Computed values

Q: What does DD-RSH-CAM give for Ga substituting for Ge (Ga_Ge) in alpha-GeTe (space group R3m)?
A: The (0/−) level relative to the valence band maximum is 0.00 eV and the (0/−) level's depth below the conduction band minimum is 0.56 eV.